formula & symmetry & case & method & result \\
\hline
rhombohedral Hf2V3Mn & R-3m & - & DFT-PBEsol & cell volume per atom 15.1 Å^3/atom \\
Ti2NbW3N6 & R3 & - & DFT-r2SCAN & cell volume per atom 10.0 Å^3/atom \\
cubic Fr2LuAgBr6 & Fm-3m & +1.5% uniaxial strain parallel to [110] & DFT-PBEsol & strain energy per atom 0.584 meV atom⁻¹; uniaxial stress (tension positive) 0.369 GPa \\
tetragonal Sr2Cr3As2O2 & I-4m2 & - & HISS & theoretical VBM–CBM gap 0.00 eV \\